First-principles data

With r²SCAN, we obtain for a (100) slab of Rb₂Pt(CN)₄ (space group Imma) (half a layer of Rb termination above N) a tensile surface stress averaged over directions of -0.3 N/m.
With r²SCAN, we obtain for a (110) slab of Sr₃PdIrO₆ (space group C2/c) (SrO termination above O, from the bulk band edges) an electron affinity of 3.18 eV.
With r2SCAN+rVV10, we obtain for a randomly substituted solid solution of MgₓZn₁₋ₓTe (x = 0.25) (space group P6₃mc) a volume of 29.4 Å³/atom.
With r²SCAN, we obtain for a (211) slab of ThB₄ (space group P4/mbm) (B termination above B and ThB₄) a surface energy of 2.01 J/m2.
With r²SCAN, we obtain for a random alloy of La0.5Sc0.5VO4 (space group I41/amd) a volume of 13.5 Å³/atom.
Calculations on a (001) slab of Ag₂CuP₄O₁₂ (space group C2/c) (O termination above O and P) with r²SCAN yield an outer atoms move out from slab middle (O) of -0.11 Å.
Calculations on a dilute As impurity in YNi₂Ge₂ (space group I4/mmm) with r²SCAN (remark: it replaces Ge; with a chemical potential of -0.95 eV for the replaced atom) yield a heat of solution from its element of -1.38 eV.
Calculations on cobalt replacing copper in CuAsO₄ (space group C2/m) with r2SCAN+rVV10 with HSE06 band edges (remark: further charges may be stable) yield a zero phonon line (electron capture at charge +1) of 1.26 eV, a relaxation energy (electron capture at charge +1) of 0.20 eV, a mean phonon energy (electron capture at charge +1) of 63 meV, a lower bound on the Huang Rhys factor (electron capture at charge +1) of 3.2, a classical barrier to nonradiative capture (electron capture at charge +1) of 1.40 eV and an emission peak if radiative (electron capture at charge +1) of 1.06 eV.
With r2SCAN+rVV10, we obtain for a randomly substituted solid solution of MgₓZn₁₋ₓSe (x = 0.622) (space group F4̄3m) an energy of formation of -1.20 eV/atom.
With r2SCAN with HSE06 band edges, we obtain for lithium replacing magnesium in ilmenite-type MgGeO₃ (space group R3̄) (remark: further charges may be stable) a transition level above valence band (0/-1) of 1.50 eV and a transition level below conduction band (0/-1) of 4.43 eV.
Calculations on a (001) slab of tetragonal spinel CuMn₂O₄ (half a layer of Cu termination above 2 O) with r²SCAN yield an outer atoms move out from slab middle (Cu) of -0.67 Å.
With PBE0, we obtain for silicon replacing zinc next to the hydrogen interstitial in wurtzite ZnO (space group P6₃mc) a binding energy (positive if they attract) (Si_Zn(+2) + H_i(+1) → Si_Zn–H_i(+3)) of -0.92 eV.